formula & symmetry & functional & result \\
\hline
Cs2PuO2Br4 & P21/c & HSE06 & calculated energy band gap 2.16 eV \\
MoRuRhPt & No. 47 & r²SCAN & plasma frequency 6.08 eV; Fermi velocity v$_{F}$ (rms) 4.76 ×10⁵ m/s; electrical resistivity times electron MFP 6.96 ×10⁻¹⁶ Ω m²; smallest intraband plasma frequency 6.02 eV; ħω_p (max) 6.16 eV; best-axis ρλ 6.82 ×10⁻¹⁶ Ω m² \\